Computed values

Co2BaGeO6 [P63/m, No. 176], non-spin-polarized by r²SCAN+U → enthalpy of formation -1.9 eV/atom
Cu3Mg4Fe3Sb2O15 [P-62m] by r²SCAN+U (remark: the magnetic order is undecided) → highest magnetic moment on any atom 3.78 μB, saturation magnetization 0.19 T, lowest energy among non-FM spin configurations, referenced to FM -271 meV per magnetic atom
Ga3SbAs2 [C2] by r²SCAN+rVV10 → computed band gap E_g 0.7 eV
SnTiFeO6 [P-421m, No. 113] by r²SCAN+U+rVV10 → mass per unit volume 5.42 g/cm³, decomposition energy (negative if stable) 74 meV per atom
NiVO5As [C2/c, No. 15] by r²SCAN+U → volume 12 Å³/atom
Ni7Ba12Na2O27 [P321, No. 150] by r²SCAN (remark: the magnetic order is undecided) → total magnetic moment per atom 0.1 μB per atom
V2CuSe4 [Fd-3m, No. 227], double counting: fixed, bands: r2scan, kelvin: 600 by r²SCAN+DMFT at 600 K with a fixed double counting → share of the density of states projected onto magnetic ions at the poorer gap edge in dynamical mean-field theory (0 if there is no gap or a wide band sets it) 0.00 %
LiMnOs3 [C2/m] by r²SCAN → mass per unit volume 14.36 g/cm³, decomposition energy (negative if stable) 67 meV per atom, energy of cohesion 5.81 eV/atom, Fermi-level density of states 0.53 per eV per atom
WGaSi [P4/nmm] by r²SCAN → mass per unit volume 10.20 g/cm³, decomposition energy (negative if stable) 230 meV per atom, energy of cohesion 5.12 eV/atom, Fermi-level density of states 0.21 per eV per atom
Cr2VB4 [Immm, No. 71] by r²SCAN → enthalpy of formation -0.6 eV/atom
CuCo2Ge3 [P4/mmm, No. 123] by r²SCAN → enthalpy of formation 0.2 eV/atom
MnCo2Ir [I-4m2] by r²SCAN (remark: the magnetic order is undecided) → highest magnetic moment on any atom 3.39 μB, saturation magnetization 0.11 T, magnitude of the spin polarization at the Fermi level 53 %, lowest energy among non-FM spin configurations, referenced to FM -2 meV per magnetic atom